Simulation summary

compound	space group	method	remark	formation energy referenced to the Fd-3m phases of CaAl2 and CaLi2 [meV/atom]
Ca2LiAl3	C2/m	DFT (PBEsol)	doubtful	-2.136